Relaxed structures from a DFT study of randomly placed Sn atoms on Al sites in NiAl (Pm-3m); 25.0 per 100 lattice sites, or 50% of the Al sites

They can include metastable forms, forms that only their symmetry keeps from distorting, and reference structures, such as a clean host or a free molecule. Many lattices were held, and may come from another functional. Learned potentials proposed many of the starting structures, and made any amorphous part.

A periodic cell (53 Al, 106 Ni and 53 Sn atoms), relaxed in PBEsol with the lattice free:
212
Lattice="-0.3392 -5.9512 12.189 -9.2775 8.9769 6.378 -11.9849 -8.9186 -2.7047" pbc="T T T"
Sn -13.478 -7.592 -1.105
Sn -10.477 -7.366 -1.13
Ni -11.81 -9.238 0.043
Ni -14.998 -5.936 0.149
Ni -6.02 -2.934 0.313
Ni -9.316 -3.03 0.397
Ni -9.554 -5.699 0.637
Ni -12.259 -5.648 0.602
Al -1.255 -1.532 1.191
Sn -4.2 -1.586 1.602
Sn -7.888 -7.472 1.698
Al -7.488 -1.534 1.697
Al -4.742 -4.569 1.842
Sn -13.596 -1.411 1.84
Sn -10.94 -7.497 1.913
Sn -7.729 -4.403 1.931
Sn -10.537 -1.433 1.933
Sn -16.49 -4.489 2.006
Al -10.823 -4.294 2.045
Al -13.676 -4.248 1.993
Sn -13.912 -7.136 2.11
Ni -5.86 -0.171 2.932
Ni -8.677 -0.014 3.094
Ni -6.014 -2.969 3.22
Ni -14.964 0.289 3.21
Ni -3.319 0.241 3.317
Ni -9.354 -8.942 3.396
Ni -9.309 -6.011 3.435
Ni -6.316 -6.046 3.396
Ni -3.277 -3.278 3.355
Ni -6.162 3.085 3.398
Ni -12.152 -9.164 3.451
Ni -12.231 -5.719 3.506
Ni -18.163 -2.994 3.51
Ni -9.049 -2.796 3.542
Ni -12.34 -2.913 3.596
Ni -12.372 0.168 3.585
Ni -18.372 -0.125 3.694
Ni -12.413 2.709 3.737
Ni -15.391 -3.033 3.775
Ni -15.498 -5.973 3.931
Sn -1.558 -1.533 4.303
Al -4.509 -1.603 4.582
Al -4.672 -4.627 4.693
Sn -16.682 1.532 4.718
Sn -10.641 4.265 4.727
Al -7.594 4.55 4.696
Al -13.571 -10.591 4.775
Al -7.821 -7.38 4.826
Al -7.626 -4.464 4.753
Al -10.696 -10.492 4.86
Al -10.714 -7.511 4.893
Sn -7.44 -1.366 4.901
Sn -10.593 -4.377 4.952
Al -19.743 -1.618 4.995
Sn -10.73 -1.234 4.997
Sn -4.978 1.252 4.95
Sn -8.143 1.673 5.048
Sn -13.818 -7.626 5.063
Al -16.949 -1.577 5.144
Sn -13.945 -1.348 5.078
Al -13.89 1.484 5.15
Sn -13.805 4.474 5.088
Sn -13.821 -4.479 5.185
Al -16.911 -4.421 5.195
Al -11.121 1.483 5.359
Ni -5.886 -3.083 5.981
Ni -3.128 -3.056 6.05
Ni -2.967 -0.251 5.992
Ni -6.246 -5.911 6.135
Ni -9.252 5.927 6.124
Ni -12.041 6.232 6.102
Ni -6.194 3.06 6.233
Ni -12.129 -11.927 6.278
Ni -12.013 -9.018 6.285
Ni -9.248 -6.104 6.339
Ni -9.273 -8.874 6.362
Ni -12.099 -6.111 6.368
Ni -9.373 -2.656 6.545
Ni -18.398 -0.239 6.517
Ni -12.193 -2.96 6.626
Ni -15.544 -2.886 6.605
Ni -15.633 0.02 6.599
Ni -15.345 2.977 6.634
Ni -15.552 -8.659 6.73
Ni -15.495 -5.921 6.671
Ni -18.434 -2.921 6.696
Ni -6.642 0.274 6.711
Ni -12.558 2.884 6.733
Ni -12.455 0.046 6.828
Ni -9.471 0.184 6.792
Ni -9.696 2.875 6.754
Sn -4.598 -7.394 7.524
Al -4.533 -4.428 7.526
Al -1.578 -4.442 7.491
Sn -7.605 -4.221 7.566
Sn -4.736 -1.373 7.613
Sn -13.746 -10.406 7.727
Sn -7.824 4.432 7.728
Al -10.75 -10.331 7.861
Al -10.772 -7.55 7.919
Sn -10.683 -4.612 8.02
Al -7.899 -1.28 8.033
Al -5.072 1.673 8.007
Sn -11.056 4.618 7.98
Sn -7.812 -7.415 8.097
Sn -13.826 -7.337 8.117
Al -13.826 -4.473 8.053
Al -10.846 -1.394 8.079
Al -7.989 1.59 8.136
Al -17.024 -7.293 8.181
Sn -16.915 -4.372 8.192
Sn -13.913 -1.583 8.153
Al -19.851 -1.512 8.203
Al -17.014 -1.437 8.161
Sn -14.03 1.49 8.234
Al -10.954 1.504 8.202
Ni -3.05 -3.1 8.885
Ni -5.936 -9.093 8.956
Ni -6.022 -5.675 8.968
Ni -3.135 -5.833 9.054
Ni -12.277 -11.784 9.336
Ni -9.183 -2.874 9.297
Ni -6.327 -2.901 9.348
Ni -9.21 6.018 9.276
Ni -12.225 -8.92 9.402
Ni -12.185 -3.163 9.429
Ni -6.384 0.135 9.375
Ni -9.375 0.082 9.524
Ni -9.395 3.112 9.47
Ni -6.497 3.074 9.491
Ni -9.618 -11.607 9.61
Ni -9.57 -8.922 9.645
Ni -12.217 -6.027 9.609
Ni -15.577 -8.629 9.682
Ni -9.511 -6.274 9.703
Ni -15.48 -5.938 9.663
Ni -18.48 -5.849 9.686
Ni -21.35 -2.953 9.685
Ni -18.51 -2.929 9.712
Ni -15.513 -2.87 9.723
Ni -12.333 0.148 9.659
Ni -12.42 3.024 9.657
Ni -15.67 0.172 9.755
Al -1.691 -4.463 10.521
Al -4.558 -4.434 10.49
Sn -4.909 -7.358 10.614
Sn -7.807 -4.597 10.73
Al -7.788 -1.42 10.842
Sn -4.81 -1.442 10.78
Sn -13.888 -10.313 10.906
Sn -10.745 -1.55 10.933
Al -7.897 1.62 10.886
Al -10.807 1.663 10.916
Al -7.96 4.553 10.915
Al -13.866 -7.379 11.049
Al -10.756 -4.569 11.016
Sn -13.827 -4.475 10.978
Al -10.841 4.496 10.997
Sn -8.005 -10.401 11.102
Al -11.057 -10.331 11.095
Al -10.985 -7.515 11.087
Al -16.982 -7.277 11.098
Al -19.949 -4.392 11.132
Al -16.98 -4.44 11.132
Sn -13.941 -1.29 11.148
Al -13.965 1.598 11.106
Al -8.052 -7.564 11.153
Sn -17.055 -1.416 11.202
Ni -3.109 -5.964 11.933
Ni -6.046 -3.285 12.012
Ni -3.213 -3.23 12.133
Ni -9.319 0.211 12.244
Ni -12.144 0.175 12.323
Ni -6.454 0.227 12.317
Ni -9.334 3.098 12.341
Ni -15.447 -8.799 12.417
Ni -6.345 -6.143 12.352
Ni -12.157 -3.109 12.428
Ni -12.279 3.049 12.389
Ni -9.364 -5.981 12.493
Ni -15.465 -5.885 12.483
Ni -12.255 -5.899 12.486
Ni -15.349 -3.051 12.506
Ni -9.42 -3.085 12.528
Ni -12.448 -8.902 12.568
Ni -18.414 -5.831 12.556
Ni -18.464 -3.041 12.571
Ni -15.706 0.258 12.652
Al -4.733 -4.591 13.601
Sn -7.618 -4.418 13.837
Sn -4.991 -1.556 13.751
Sn -7.928 -1.265 13.797
Al -7.856 1.678 13.815
Al -13.834 -4.453 13.933
Al -16.819 -4.405 13.915
Al -10.816 -1.416 13.867
Sn -13.627 -1.591 14.047
Sn -10.763 1.578 13.966
Sn -16.952 -7.294 14.267
Sn -10.946 -4.381 14.338
Sn -19.865 -4.306 14.264
Sn -17.102 -1.55 14.331
Ni -9.156 -2.813 15.244
Ni -15.267 -3.087 15.338
Ni -6.333 0.167 15.324
Ni -9.415 3.223 15.428
Ni -9.599 -0.105 15.537
Ni -12.384 0.164 15.581
Ni -21.481 -5.877 15.721
Sn -8.045 1.489 16.821
Al -10.934 1.656 16.898
